DFT results

[r2SCAN meta-GGA] TiSnS3Se, neutral S vacancy (site 4 of 6) in a sheet, 36-atom cell, from the pure elements: formation energy E_f = 1.59 eV
[HSE06 hybrid DFT] La5Pb3S (P63/mcm), neutral H interstitial, 36-atom cell, from the pure elements (remark: doubtful: it includes the strain energy of another functional's geometry): formation energy E_f = -0.36 eV
[HSE06 hybrid DFT] SrCuP (P-6m2), neutral V_P, 24-atom simulation cell, with respect to the elemental phases (remark: doubtful: it includes the strain energy of another functional's geometry): formation energy E_f = 3.73 eV
[DFT (PBEsol)] RaAs2O6 (P-31m), neutral V_O, 27-atom simulation cell, with respect to the elemental phases: formation energy E_f = 3.77 eV
[r2SCAN+SOC] WTi2SnS8 (C2/m), neutral Ti vacancy, 36-atom cell, from the pure elements (remark: doubtful: it includes the strain energy of another functional's geometry): formation energy E_f = 5.94 eV
[DFT (PBEsol)] CrMnRuSb (F-43m), neutral V_Mn, 32-atom simulation cell, with respect to the elemental phases (remark: doubtful): formation energy E_f = 0.90 eV
[HSE06+D3(BJ)] Hf2Ta2S5Se3 (P3m1), neutral S-on-Se antisite (site 2 of 3), 36-atom cell, from the pure elements (remark: doubtful: it includes the strain energy of another functional's geometry): formation energy E_f = -0.56 eV
[rMS-RPBEl] PtAu2 (P-3m1), neutral C_i, supercell of 27 atoms, under platinum-rich conditions (remark: doubtful: it includes the strain energy of another functional's geometry): formation energy E_f = 2.82 eV
[DFT-LDA] K2NaCoN6O12 (Fm-3), neutral H interstitial, 44-atom cell, from the pure elements (remark: doubtful: it includes the strain energy of another functional's geometry): formation energy E_f = 0.30 eV
[HSE06 hybrid DFT] ordered Cd0.75Zn0.25Se (P-43m), neutral V_Se, 32-atom simulation cell, with respect to the elemental phases (remark: doubtful: it includes the strain energy of another functional's geometry): formation energy E_f = 2.87 eV
[DFT (PBEsol)] IrGe2 (C2/m), neutral Ge vacancy (site 2 of 3), 36-atom cell, Ge-rich: formation energy E_f = 2.09 eV
[HSE06 hybrid DFT] zinc blende ZnPo, neutral V_Po, supercell of 32 atoms, under zinc-rich conditions (remark: doubtful: it includes the strain energy of another functional's geometry): formation energy E_f = 2.60 eV
[SOGGA] Y8C3NS4 (R-3m), neutral V_S (site 1 of 2), 32-atom simulation cell, with respect to the elemental phases (remark: doubtful: it includes the strain energy of another functional's geometry): formation energy E_f = 4.75 eV
[DFT (PBEsol)] Sr2Pd4Zn3Al (P-4m2), neutral Pd vacancy (site 1 of 3), 30-atom cell, from the pure elements: formation energy E_f = 1.52 eV
[AM05] perovskite cesium calcium hydride (Pm-3m), neutral V_Ca, 40-atom simulation cell, with respect to the elemental phases (remark: doubtful: it includes the strain energy of another functional's geometry): formation energy E_f = 6.88 eV
[PET-OMAD-S (machine-learned potential)] LaPtAs (P63/mmc), neutral Pt-on-As antisite, 36-atom cell, from the pure elements: formation energy E_f = 1.31 eV
[LAK] Cs2TcCl4I2 (I4/mmm), neutral V_Cs, 36-atom simulation cell, with respect to the elemental phases (remark: doubtful: it includes the strain energy of another functional's geometry): formation energy E_f = 4.37 eV
[r2SCAN+SOC] Mo2Al (P-3m1), neutral Al_Mo, supercell of 27 atoms, under aluminum-rich conditions: formation energy E_f = -0.28 eV
[DFT (PBEsol)] AuCu2InS4 (I-42m), neutral V_Au, 32-atom simulation cell, with respect to the elemental phases: formation energy E_f = 0.91 eV
[rVV10] PbBrI (R-3m), neutral Br interstitial, 24-atom cell, from the pure elements: formation energy E_f = 0.40 eV
[DFT (PBEsol)] RbCa2Cl5 (Immm), neutral V_Cl (3-fold site), 32-atom simulation cell, with respect to the elemental phases: formation energy E_f = 4.43 eV
[DFT-LDA] ordered In0.5Ga0.25Al0.25P (Amm2), neutral Ga_i, 32-atom simulation cell, with respect to the elemental phases (remark: doubtful: it includes the strain energy of another functional's geometry): formation energy E_f = 2.75 eV
[DFT (PBEsol)] Ni9InSn2 (P4/mmm), neutral V_Sn, 48-atom simulation cell, with respect to the elemental phases: formation energy E_f = 3.65 eV
[vdW-DF2] Ba2CaCu2ZnO6 (P4/mmm), neutral Zn_i, 48-atom simulation cell, with respect to the elemental phases (remark: doubtful: it includes the strain energy of another functional's geometry): formation energy E_f = 0.86 eV
[r2SCAN+rVV10] Mo4S2Se5Te (P3m1), neutral S-on-Se antisite (site 2 of 5), 36-atom cell, from the pure elements: formation energy E_f = -0.46 eV
[PET-OMat-S (machine-learned potential)] TaMoS3Te (Imm2), neutral Ta-on-Mo antisite, 24-atom cell, from the pure elements (remark: doubtful: it includes the strain energy of another functional's geometry): formation energy E_f = -0.72 eV
[MS1] TaWMo2N4 (C2), neutral W_Mo (site 1 of 2), 24-atom simulation cell, with respect to the elemental phases (remark: doubtful: it includes the strain energy of another functional's geometry): formation energy E_f = 0.55 eV
[r2SCAN meta-GGA] Y5Sc3As8 (R-3m), neutral Y_Sc, 32-atom simulation cell, with respect to the elemental phases: formation energy E_f = -0.46 eV
[PET-MAD-S 1.6 (machine-learned potential)] NbV2Ga2 (P4/mbm), neutral Nb_V, 30-atom simulation cell, with respect to the elemental phases: formation energy E_f = -0.32 eV
[DFT (PBEsol)] Ca3ZnO4 (Pmn21), neutral V_O (site 2 of 3), 32-atom simulation cell, with respect to the elemental phases: formation energy E_f = 5.10 eV
[DFT (PBEsol)] HfZrPd2Cu2Al2 (P-4m2), neutral Hf vacancy, 32-atom cell, from the pure elements: formation energy E_f = 1.72 eV
[DFT (PBEsol)] NbFe8Al3 (P3m1), neutral Fe vacancy (site 4 of 4), 36-atom cell, from the pure elements: formation energy E_f = 1.55 eV